1. CuSbPCl (P3m1), -2.25% biaxial strain in the (0001) plane: PBE+D3(BJ) (remark: doubtful) average of the two in-plane principal stresses (tension taken as positive) -2.496 GPa
2. LaAlO3 (Imma, no. 74): GGA-PBEsol unit-cell parameter a 5.345 angstrom, lattice constant b 7.548 angstrom, cell length c 5.369 angstrom, ρ_calc 6.559 g cm⁻³, mean distance to the closest neighbouring atom 2.012 angstrom, minimum first-shell distance around La 2.455 angstrom [expt.: LaAlO3 (pseudocubic perovskite, R-3c): density = 6.51 g/cm³ (single crystal, 298 K)]
3. GaAlAs2 (Pmc21, no. 26): GGA-PBEsol formation energy -0.4 eV atom⁻¹
4. 14H-SiC (P3m1, no. 156), (0001) in-plane biaxial strain of -3.6%, no out-of-plane cell relaxation: GLLB-SC electron effective mass 0.57 m_0 [expt.: unstrained SiC (phase not stated): electron mass = 0.6 m_e]
5. Ca6AuGa (C2/m, no. 12): PET-OMAD-S (machine-learned potential) polycrystalline shear modulus in the Voigt-Reuss-Hill approximation 12.80 GPa, Hill-averaged Young's modulus 32.57 GPa
6. cubic LaFeO3 (Pm-3m), at 4 GPa: revPBE (remark: doubtful) magnetic moment per atom 0.6 μB per atom [expt.: LaFeO3 (orthorhombic perovskite, Pnma) at ambient pressure: saturation moment per atom = 0.0088 μB (single crystal, in a saturating field, weak ferromagnetic moment of canted antiferromagnet, bulk)]
7. PbZrO3 (Pm-3m, no. 221), external pressure of 5 GPa: LDA unit-cell parameter a 4.073 angstrom, ρ_calc 8.512 g cm⁻³, mean distance to the closest neighbouring atom 2.205 angstrom, average nearest-neighbor distance at the 6-coordinate Zr site 2.037 angstrom [expt.: PbZrO3 (cubic perovskite, Pm-3m) at ambient pressure: density = 7.9826 g/cm³ (520 K, X-ray density from lattice constant); PbZrO3 (cubic perovskite, paraelectric, Pm-3m) at ambient pressure: a = 4.16 Å (523 K)]
8. Hg6SeS2Te3 (P31m, no. 157): r²SCAN formation energy -0.2 eV atom⁻¹
9. K2RuCl3Br3 (R3m, no. 160), under biaxial strain of +2% in the (0001) plane: PET-OMat-S (machine-learned potential) strain energy Es 1.482 meV per atom, average of the two in-plane principal stresses (tension taken as positive) 0.368 GPa
10. Pb2TiHfO6 (Amm2), at 1.5 GPa: GGA-PBEsol volume per atom 13 Å³/atom
11. HfSiO4 (F-43m), -2.25% biaxial strain in the (001) plane: GGA-PBEsol strain energy Es 4.964 meV per atom, average of the two in-plane principal stresses (tension taken as positive) -1.537 GPa
12. MoSeTe, sheet, +3% biaxial strain in its plane: HSE06@PBE (remark: doubtful) electron affinity 4.1 eV
13. Ti2CS2 (I4/mmm, no. 139), applied [110]–[001] shear of +1.12%: r2SCAN+rVV10 average DOS within approximately ±0.2 eV of the Fermi level 0.238 states/eV per atom, strain energy Es 0.094 meV per atom, σ_shear 0.149 GPa
14. AuIn (P3m1, no. 156): WC calculated electronic band gap 0.0 eV [expt.: AuIn (phase not stated): band gap = 0 eV (a metal, no gap)]
15. RuSe2 (Pnnm, no. 58), lattice fixed to that of FeSe2: mBJ calculated electronic band gap 0.9 eV [expt.: unstrained RuSe2 (Pa-3): optical gap = 1.0 eV (298 K)]
16. TiSnNbTe6 (Cm, no. 8): GGA-PBE calculated electronic band gap 0.0 eV